Computed values

## B-Ta2O5, rhenium atom occupying a tantalum lattice site (ReTa)
r2SCAN results
net atomic charge of Re from Bader analysis, defect charge state +2: 3.13 e
net atomic charge of Re from Bader analysis, defect charge state +1: 2.91 e
net atomic charge of Re from Bader analysis, defect charge state 0: 2.66 e
net atomic charge of Re from Bader analysis, defect charge state -1: 2.40 e
net atomic charge of Re from Bader analysis, defect charge state -2: 2.14 e
net atomic charge of Re from Bader analysis, defect charge state -3: 1.93 e

## sphalerite ZnTe, rhenium atom occupying a zinc lattice site (ReZn)
r2SCAN+rVV10 results
net atomic charge of Re from Bader analysis, defect charge state +1: 0.38 e
net atomic charge of Re from Bader analysis, defect charge state 0: 0.26 e

## α-quartz SiO2, rhenium atom occupying a silicon lattice site (ReSi)
r2SCAN results
remark: this charge state isn't settled
net atomic charge of Re from Bader analysis, defect charge state -3: 1.41 e